DFT results

- Ga7AlS8 in P3m1, +0.5% uniaxial strain along [11-20]: rVV10 E_strain 0.168 meV per atom, σ (uniaxial, tension positive) 0.481 GPa
- tetragonal Ti-Rh-Pd compound TiRh2Pd in P4/mmm, tetragonal: hybrid DFT (HSE06) theoretical energy gap 0.00 eV
- orthorhombic Pt-Rh-Al compound PtRh2Al4 in Cmmm, orthorhombic: DFT (LDA) N(E) within ~0.2 eV of EF 0.336 states/eV per atom
- orthorhombic W-Al-Ga compound W8AlGa3 in Immm, orthorhombic: DFT-PBEsol B0 235 GPa